| formula | system | theory | remark | Si-Cl bond length in the transition state (breaking bond) [Å] | modulus of the imaginary harmonic frequency of the transition structure on a rigid slab [1/cm] | net adsorbate charge at the transition state from Bader analysis [e] | ZPE difference between transition state and initial state [eV] |
|---|---|---|---|---|---|---|---|
| SiH3Cl* → SiH3* + Cl* on Si-terminated C54-TiSi2(111) (8.8 preadsorbed Si/nm²) | periodic surface cell of 1.36 square nanometres | rev-vdW-DF2 | - | 2.37 | 162 | -0.16 | -0.02 |
| SiCl2N(CH3)2_ads → SiClN(CH3)2_ads + Cl_ads on silicon-terminated TaSi2(10-12) | - | rev-vdW-DF2 | the barrier may be far too high, as the path may not begin at the reactant's lowest pose | 2.69 | 99 | -0.88 | -0.03 |
| SiCl2(ads) → SiCl(ads) + Cl(ads) on Si-terminated PtSi(011) (axes b < a < c) | - | rev-vdW-DF2 | - | 3.04 | 85 | 0.02 | -0.02 |
| the reaction SiClCH2CHCH2* → SiCH2CHCH2* + Cl* on Ni/Si-terminated NiSi(111) | - | rev-vdW-DF2 | - | 2.44 | 105 | -1.42 | -0.03 |